Simulation summary

| Compound | Symmetry | Case | Method | Tensile Cauchy stress σ at a strain of 15% [GPa] | Tensile Cauchy stress σ at a strain of 17.5% [GPa] | Tensile Cauchy stress σ at a strain of 20% [GPa] | Tensile Cauchy stress σ at a strain of 22.5% [GPa] | Tensile Cauchy stress σ at a strain of 25% [GPa] | Tensile Cauchy stress σ at a strain of 27.5% [GPa] |
|---|---|---|---|---|---|---|---|---|---|
| cubic gallium monoarsenide | F-43m, no. 216 | [100] tensile deformation with full transverse and shear relaxation | r2SCAN | 13.8 | 15.8 | 17.4 | 18.8 | 19.7 | 20.4 |